First-principles data

r2SCAN run on BaSnF6 (Fm-3m), +1.6% biaxial strain in the (001) plane finished: density = 3.148 g/cm³, mean distance to the nearest neighbour = 2.053 Å, shortest distance from Ba to its first shell of neighbours = 2.574 Å, longest distance from Ba to its first shell of neighbours = 2.651 Å, strain normal to the (001) plane = -0.265 %
r2SCAN+rVV10 run on silicon monotelluride (#194) finished: density = 5.246 g/cm³, mean distance to the nearest neighbour = 2.917 Å, lattice constant a = 3.973 Å, lattice constant c = 7.209 Å, shortest distance from Si to another atom = 2.917 Å